Simulation summary

r2SCAN run on intermetallic ZrPt2Au (I-4m2, No. 119) finished: Zr 4d PDOS per atom integrated over occupied states = 3.0, normalized first moment of the occupied Zr 4d projected density of states about EF = -3.68 eV, Pt 5d PDOS per atom integrated over occupied states = 9.0, normalized first moment of the occupied Pt 5d projected density of states about EF = -3.61 eV, Au 5d PDOS per atom integrated over occupied states = 9.5, normalized first moment of the occupied Au 5d projected density of states about EF = -5.43 eV